Simulation summary

NaCaScF6 (space group P3)
functional: r2SCAN meta-GGA
density: 3.67 g/cm³
cohesive energy: 5.34 eV/atom